DFT results

| formula | symmetry | system | functional | remark | E_form [eV] |
|---|---|---|---|---|---|
| Pd6Ge2S | P31m, no. 157 | neutral Ge-site vacancy (V_Ge), 27 atoms per supercell, pure elements as reference | DFT (PBEsol) | - | 1.91 |
| Ca2AuCuP2 | P-6m2, no. 187 | neutral P-site vacancy (V_P) (next to 3 Cu), 24 atoms per supercell, pure elements as reference | r2SCAN meta-GGA | - | 4.05 |
| LiF2H | P63/mmc | neutral H interstitial, 32-atom cell, from the pure elements | mBEEF | - | 3.18 |
| RaSr2S3 | P-3m1, no. 164 | neutral Ra-site vacancy (V_Ra), 24 atoms per supercell, pure elements as reference | r2SCAN meta-GGA | - | 7.42 |
| TiVSn2S8 | C2/m | neutral V interstitial, 24-atom cell, from the pure elements | SevenNet-0 (machine-learned potential) | - | -0.88 |
| CdZn2STe2 | C222, no. 21 | neutral antisite Cd on the Zn sublattice (Cd_Zn), 24 atoms per supercell, pure elements as reference | r2SCAN meta-GGA | - | -0.09 |
| Ca2RhPt3Sn4 | P-4m2, no. 115 | neutral antisite Rh on the Pt sublattice (Rh_Pt) (4-fold site), 30 atoms per supercell, pure elements as reference | r2SCAN meta-GGA | - | 0.08 |
| V3Cr5 | Cmmm | neutral Cr vacancy (site 1 of 3), 32-atom cell, V-rich | N12 | doubtful: it includes the strain energy of another functional's geometry | 3.95 |
| K6CdTe4 | P6_3mc, no. 186 | neutral K-site vacancy (V_K) (9-fold site), 44 atoms per supercell, pure elements as reference | DFT (PBEsol) | - | 2.52 |
| HgZn4S2Te3 | R3m, no. 160 | neutral S-site vacancy (V_S) (site 1 of 2), 40 atoms per supercell, pure elements as reference | PET-OMat-S+D3(BJ) (machine-learned potential) | - | 3.44 |
| TaPd9Ga2 | P4/mmm, no. 123 | neutral Pd-site vacancy (V_Pd) (site 4 of 4), 48 atoms per supercell, pure elements as reference | r2SCAN meta-GGA | doubtful: the cells may differ in a second way, such as a distortion that only some of them made, so their differences needn't come from the stated change | 1.67 |
| FeCuBi2O6 | R3, no. 146 | neutral O-site vacancy (V_O) (3-fold site), 40 atoms per supercell, pure elements as reference | DFT (PBEsol) | not the ground state | 2.10 |
| In2Ga5P2As5 | Imm2, no. 44 | neutral antisite P on the In sublattice (P_In) (next to 4 As), 28 atoms per supercell, pure elements as reference | PET-MAD-S 1.6 (machine-learned potential) | - | 2.26 |
| Zr5Ti3N8 | P2/m, no. 10 | neutral Ti-site vacancy (V_Ti) (site 3 of 3), 32 atoms per supercell, pure elements as reference | DFT-LDA | doubtful: it includes the strain energy of another functional's geometry | 4.29 |
| HfTiGe2O8 | Cm, no. 8 | neutral antisite Ti on the Ge sublattice (Ti_Ge) (site 2 of 2), 36 atoms per supercell, pure elements as reference | SevenNet-l3i5 (machine-learned potential) | - | -4.57 |
| NbRu2Cu | P4/mmm, no. 123 | neutral antisite Cu on the Nb sublattice (Cu_Nb), 32 atoms per supercell, pure elements as reference | BEEF-vdW | doubtful: it includes the strain energy of another functional's geometry | 1.96 |
| ScHfN2 | R-3m, no. 166 | neutral Hf-site vacancy (V_Hf), 28 atoms per supercell, pure elements as reference | r2SCAN meta-GGA | - | 3.14 |
| simple hexagonal graphite (carbon) | - | neutral H interstitial (H_i), 72 atoms per supercell, pure elements as reference | HSE06 hybrid DFT | doubtful: it includes the strain energy of another functional's geometry | 2.92 |
| La3Zn2Ga | Cmmm, no. 65 | neutral Ga-site vacancy (V_Ga), 24 atoms per supercell, pure elements as reference | DFT (PBEsol) | - | 1.47 |
| RbMgBO3 | P213 | neutral Li interstitial, 24-atom cell, from the pure elements | DFT-LDA | doubtful: it includes the strain energy of another functional's geometry | 1.46 |
| Sc8PTe3S3 | R-3m, no. 166 | neutral N interstitial (N_i), 30 atoms per supercell, pure elements as reference | DFT (PBEsol) | - | -1.71 |
| Fe3CoNi8 | Cmmm | neutral Fe vacancy (next to 1 Co and 11 Ni), 24-atom cell, from the pure elements | DFT (PBEsol) | - | 1.93 |
| MgHf2O5 | Cmc2_1, no. 36 | neutral O-site vacancy (V_O) (site 3 of 5), 32 atoms per supercell, pure elements as reference | HSE06 hybrid DFT | - | 6.61 |
| NaGeP | P3m1, no. 156 | neutral Ge-site vacancy (V_Ge), 72 atoms per supercell, pure elements as reference | DFT (PBEsol) | - | 2.51 |